Simulation summary

hybrid DFT (HSE06) run on SnPb3S2Se2 (Cmmm, No. 65) (remark: doubtful: the gap is so narrow that the bands may be inverted) finished: hole mass (harmonic mean over directions) = 0.073 m_e
GLLB-SC run on SrGaAs (P3m1) finished: hole mass (harmonic mean over directions) = 0.296 m_e